First-principles data

Sn2SeS3 [Cm], holes
functional: r²SCAN + spin-orbit coupling
remark: The undoped crystal's own electrons and holes change the coefficient by 10 μV/K or more up to 10¹⁸ per cm³ at 900 K, and the second set's often at heavier doping and lower temperature too. Those values hang on the gap, and on giving electrons and holes the same relaxation time. r2SCAN usually makes a gap too narrow. HSE06 gives these bands a gap of 1.79 eV
(S²σ/τ)_max at T = 300 K: 21 ×10¹⁰ W/(m K² s)
(S²σ/τ)_max at T = 600 K: 37 ×10¹⁰ W/(m K² s)
(S²σ/τ)_max at T = 900 K: 56 ×10¹⁰ W/(m K² s)